First-principles data

According to transition-state theory on rev-vdW-DF2//r²SCAN+rVV10 (no better than guessing on published processes), the initial uptake of MoCl5 after the inhibitor 2,2,6,6-tetramethyl-3,5-heptanedione (enol) (100 Pa; a full layer wherever it stays) on pristine Mo(110) compared with an amorphous Si$_{3}$N$_{4}$ surface carrying 4.3 NH$_{2}$ and 4.3 NH groups per nm² (precursor pressure of 10 Pa) (remark: this method missed its lab check on sticking probabilities; first steps on ideal surfaces, not a film's selectivity; one patch of a glass that a learned potential made; the limits are for a further step that takes 1 s or no time; the slab has a lower form; this approach missed its lab check on selectivity; uptake on Mo(110) may be too high; uptake on Si3N4 may be too high) has a lower limit of log10 of the uptake-rate ratio Mo(110)/Si$_{3}$N$_{4}$ at 550 °C of 0.4 and an upper limit of log10 of the uptake rate on Mo(110) over that on Si$_{3}$N$_{4}$ at 550 °C of 1.4.